Computed values

α-GaN, vacancy–hydrogen complex (Va<sub>Ga</sub>–H<sub>i</sub>), charge -1, spin 1/2, about C1 symmetry, nucleus: N with 4 Ga at 1.95 to 1.96 Å, 2.98 Å from the atom with the most spin, the lower in isotropic coupling's size of 2 such / r²SCAN on HSE06 geometries / ¹⁴N nuclear quadrupole coupling constant -0.08 MHz / atomic spin population (Voronoi partitioning) 0.036 electrons
β-Si<sub>3</sub>N<sub>4</sub> (space group P6<sub>3</sub>/m), silicon–vacancy complex (Si<sub>N</sub>–Va<sub>N</sub>), charge +1, spin 1/2, on the N site with 3 Si at a mean 1.73 Å and the N site with 3 Si at a mean 1.74 Å, about C1 symmetry, nucleus: N with 3 Si at 1.74 to 1.79 Å, 4.32 Å from the atom with the most spin / r²SCAN on HSE06 geometries / ¹⁴N nuclear quadrupole coupling constant -2.28 MHz / atomic spin population (Voronoi partitioning) 0.043 electrons
α-quartz SiO<sub>2</sub>, nitrogen–nitrogen complex (N<sub>O</sub>–N<sub>O</sub>), charge +1, spin 1/2, about C1 symmetry, nucleus: N with 1 N at 1.38 Å and 2 Si at 1.85 to 1.86 Å, part of the defect, 1.38 Å from the atom with the most spin / r²SCAN on HSE06 geometries / ¹⁴N nuclear quadrupole coupling constant 4.02 MHz / atomic spin population (Voronoi partitioning) 0.447 electrons
o-HfO<sub>2</sub> (space group Pca2<sub>1</sub>), nitrogen–vacancy complex (N<sub>O</sub>–Va<sub>O</sub>), charge 0, spin 1/2, on the O site with 3 Hf at a mean 2.10 Å and the O site with 4 Hf at a mean 2.18 Å, about C1 symmetry, nucleus: N with 4 Hf at 2.07 to 2.21 Å, part of the defect, 4.47 Å from the atom with the most spin / DD-PBE0 on HSE06 geometries (remark: the electron may be partly the host's own; the sign means little, as η is near 1) / ¹⁴N nuclear quadrupole coupling constant -0.75 MHz
h-BN, vacancy–hydrogen complex (Va<sub>N</sub>–H<sub>i</sub>), at the measured lattice, charge -1, spin 1/2, about Cs symmetry, nucleus: N with 3 B at 1.45 to 1.58 Å, 1.58 Å from the atom with the most spin, mean of 2 alike / r²SCAN on HSE06 geometries / ¹⁴N nuclear quadrupole coupling constant 0.79 MHz / atomic spin population (Voronoi partitioning) 0.003 electrons
Si2N2O (space group Cmc21), Cu on Si's site, charge -2, spin 1/2, about C1 symmetry, nucleus: N with 2 Si at 1.65 Å and 1 Cu at 1.89 Å, 1.89 Å from the atom with the most spin / r²SCAN on HSE06 geometries / ¹⁴N nuclear quadrupole coupling constant -1.07 MHz / atomic spin population (Voronoi partitioning) 0.093 electrons
diamond cubic Si, germanium–nitrogen complex (Ge<sub>Si</sub>–N<sub>i</sub>), charge 0, spin 1/2, about Cs symmetry, nucleus: N with 3 Si at 1.73 to 1.77 Å, part of the defect, 1.73 Å from the atom with the most spin / PBEsol on HSE06 geometries / ¹⁴N nuclear quadrupole coupling constant -2.20 MHz / atomic spin population (Voronoi partitioning) 0.013 electrons
2H-AlN, phosphorus incorporated on the aluminum sublattice (P<sub>Al</sub>), charge -1, spin 1/2, about Cs symmetry, nucleus: N with 3 Al at 1.82 to 1.83 Å, 2.52 Å from the atom with the most spin / r²SCAN on HSE06 geometries (remark: this charge is never the stable one) / ¹⁴N nuclear quadrupole coupling constant 0.72 MHz / atomic spin population (Voronoi partitioning) 0.174 electrons
bixbyite In<sub>2</sub>O<sub>3</sub> (space group Ia-3), nitrogen–nitrogen complex (N<sub>O</sub>–N<sub>O</sub>), charge +1, spin 1/2, about C2 symmetry, nucleus: N with 1 N at 1.40 Å and 3 In at 2.22 to 2.30 Å, part of the defect and with the most spin, mean of 2 alike / r²SCAN on HSE06 geometries / ¹⁴N nuclear quadrupole coupling constant -3.87 MHz / atomic spin population (Voronoi partitioning) 0.436 electrons